crystal; system; theory; remark; result
amorphous HfO2 with 6.7 OH/nm²; "reaction [C2H2N3]* + HfCl4 → Cl* + [C2H2N3]HfCl3* at a full inhibitor layer of 1,2,4-triazole (bound by triazole + OH* → C2H2N3* + H2O; 4.2 per nm²), in-plane cell area 1.19 nm²"; optB88-vdW//r2SCAN+rVV10; "not checked against measurements; from a constrained structure, not a true saddle; one patch of a glass that a learned potential made"; "ETS − E(separated reactants) -1.05 eV; activation energy Ea referenced to the adsorbed state 0.39 eV"
clean (110) surface of molybdenum; "reaction Si(OH)(OtBu)3 → Si(OH)(OtBu)2* + OtBu* (Si(OH)(OtBu)3 = tris(tert-butoxy)(hydroxy)silane) at a full inhibitor layer of (dimethylamino)trimethylsilane (bound by SiMe3(NMe2) → SiC5H14N* + ½ H2; 2.0 per nm²), 1.54 nm² supercell, gas pressure 10 Pa"; transition-state theory on rev-vdW-DF2//r2SCAN+rVV10; "not checked against measurements; a higher saddle may lie on the way; from a constrained structure, not a true saddle; the inhibitors move aside, over an unknown barrier; with estimated vibrations"; lg(k/s⁻¹) for the reaction starting from the adsorbed state, 250 °C -22.2
amorphous Si3N4 with 4.3 NH2 and 4.3 NH per nm², carrying the product of N-H* + CoCp2 → N-Co(C5H5)* + CpH; reaction Co(C5H5)* + H2 → CoH(C5H5)* + H* (with that H on an atom that held the fragment), 1.16 nm² cell, gas at 10 Pa; transition-state theory on ωB97M-V//r2SCAN+rVV10; "not checked against measurements; its edge-sharing tetrahedra may be unusually reactive; one patch of a glass that a learned potential made; the precursor's own reaction is doubtful; the reference surface relaxed to a lower form; the slab has a lower form"; log10 of the rate constant of the reverse reaction in s⁻¹ at 250 °C 2.9
amorphous SiO2 with 4.1 OH/nm²; "reaction Ru(tmm)(CO)3 → Ru(tmm)(CO)2* + CO (Ru(tmm)(CO)3 = tricarbonyl(trimethylenemethane)ruthenium) at a full inhibitor layer of octylphosphonic acid (bound by OctPO3H2 + OH* → PC8H18O3* + H2O; 4.1 per nm²), less one molecule per cell,, in-plane cell area 1.45 nm²"; HSE06-D3(BJ)//r2SCAN+rVV10; "not checked against measurements; one patch of a glass that a learned potential made; the reference layer relaxed to a lower form; the slab has a lower form"; ΔE_rxn (separated reactants → adsorbed products) 1.73 eV
O-precovered Ru(0001) (θ = 0.25 ML, hcp hollows, 2×2 structure); "reaction Ru(EtCp)2 → C14H17Ru* + H* (by C-H scission, with the H going to the surface's O; Ru(EtCp)2 = bis(ethylcyclopentadienyl)ruthenium) at a full inhibitor layer of aniline (bound by aniline → C6H6N* + ½ H2; 4.0 per nm²), less one molecule per cell,, in-plane cell area 1.76 nm²"; optB88-vdW//r2SCAN+rVV10; not checked against measurements; ΔE_rxn (separated reactants → adsorbed products) -0.03 eV
Si(100)-(2×1), with one OH and one H on each dimer, and every OH on the same side of the row; reaction Si-H* + MoCl5 → Si-MoCl4* + HCl, 1.18 nm² cell, gas at 10 Pa; transition-state theory on rev-vdW-DF2//r2SCAN+rVV10; "this method missed its lab check on sticking probabilities; a lower path may exist; a lower, reacted state exists; includes a surface proton's move; with estimated vibrations"; "log10(r_net / s⁻¹) per site at 150 °C, competing reactions neglected -2.7; log10(r_net / s⁻¹) per site at 250 °C, competing reactions neglected 0.1; log10(r_net / s⁻¹) per site at 350 °C, competing reactions neglected 0.1; log10(r_net / s⁻¹) per site at 450 °C, competing reactions neglected 0.1"
W(110), with half a layer of O in threefold hollows (2×1); reaction MoOCl4 → MoOCl3* + Cl*, 1.13 nm² cell; optB88-vdW//r2SCAN+rVV10; "r2SCAN+rVV10 missed its lab check on barriers; a structure isn't fully relaxed; includes a rearrangement of the surface"; activation energy Ea referenced to the adsorbed state 0.01 eV
Ge(100)-(2×1), with one H on each dimer atom; (tert-butyl)phosphine adsorbed, 1.28 nm² cell; ωB97M-V//r2SCAN+rVV10; not checked against measurements; adsorption energy for molecular (undissociated) adsorption, negative if favourable -0.45 eV
hydroxylated m-ZrO2(-111) surface (4.5 bridging OH/nm²); "tetrakis(dimethylamido)zirconium adsorbed on a full inhibitor layer of acetic acid (bound by AcOH + OH* → C2H3O2* + H2O; 4.5 per nm²), in-plane cell area 1.33 nm²"; r2SCAN+rVV10; not checked against measurements; adsorption energy for molecular (undissociated) adsorption, negative if favourable -1.02 eV
amorphous Al2O3 with 7.2 OH per nm²; reaction O-H* + SiHCl3 → O-SiHCl2* + HCl, 1.11 nm² cell, gas at 10 Pa; transition-state theory on ωB97M-V//r2SCAN+rVV10; "r2SCAN+rVV10 missed its lab check on sticking probabilities; a lower path may exist; an adduct forms first, over the path's highest saddle; includes a surface proton's move; one patch of a glass that a learned potential made; other bonds change too; the slab has a lower form"; "log10(r_net / s⁻¹) per site at 150 °C, competing reactions neglected 4.0; log10(r_net / s⁻¹) per site at 250 °C, competing reactions neglected 3.3; log10(r_net / s⁻¹) per site at 350 °C, competing reactions neglected 2.8; log10(r_net / s⁻¹) per site at 450 °C, competing reactions neglected 2.4"
TiN (100), bare; "reaction [C6H6N]* + RuCpEt(CO)2 → [C6H6N]Ru(C5H5)Et(CO)* + CO (RuCpEt(CO)2 = dicarbonyl(cyclopentadienyl)(ethyl)ruthenium) at a full inhibitor layer of aniline (bound by aniline → C6H6N* + ½ H2; 4.5 per nm²), less one molecule per cell,, in-plane cell area 1.78 nm²"; r2SCAN+rVV10; "not checked against measurements; from a constrained structure, not a true saddle"; "ETS − E(separated reactants) 2.46 eV; activation energy Ea referenced to the adsorbed state 3.34 eV"
wurtzite CoO(0001) with 5.7 bridging OH per nm² (a model of cobalt's native oxide), carrying the product of MoOF4 → MoOF3* + F*; H2 adsorbed, in-plane cell area 1.40 nm²; r2SCAN+rVV10; the precursor's own reaction is doubtful; "d(H_ads–F_surf), shortest 2.37 Å; Bader net charge of the adsorbate 0.00 e"
clean (111) surface of copper; "reaction [C4H9S]* + Ru(tmm)(CO)3 → [C4H9S]Ru(tmm)(CO)2* + CO (Ru(tmm)(CO)3 = tricarbonyl(trimethylenemethane)ruthenium) at a full inhibitor layer of diethyl sulfide (bound by Et2S → C4H9S* + ½ H2; 2.7 per nm²), 1.48 nm² supercell, gas pressure 10 Pa"; transition-state theory on r2SCAN+rVV10; "not checked against measurements; an unconfirmed saddle; the separated products may be too high; with estimated vibrations"; "log10(r_net / s⁻¹) per site at 150 °C, competing reactions neglected -15.8; log10(r_net / s⁻¹) per site at 250 °C, competing reactions neglected -13.0; log10(r_net / s⁻¹) per site at 350 °C, competing reactions neglected -11.1"
amorphous MoO3 with 4.1 OH/nm² (model of the native oxide on Mo); "reaction C6H11* + H2O → C6H12O + H* at a full inhibitor layer of 3-hexyne (bound by hexyne + H* → C6H11*; 2.7 per nm²), 1.46 nm² supercell, gas pressure 10 Pa"; transition-state theory on HSE06-D3(BJ)//r2SCAN+rVV10; "r2SCAN+rVV10 missed its lab check on layers' densities and losses; a higher saddle may lie on the way; an unconfirmed saddle; one patch of a glass that a learned potential made; the loss may only thin the layer; with estimated vibrations"; "log10(r_net / s⁻¹) per site at 150 °C, competing reactions neglected -11.4; log10(r_net / s⁻¹) per site at 250 °C, competing reactions neglected -9.0; log10(r_net / s⁻¹) per site at 350 °C, competing reactions neglected -7.3; log10(r_net / s⁻¹) per site at 450 °C, competing reactions neglected -6.1"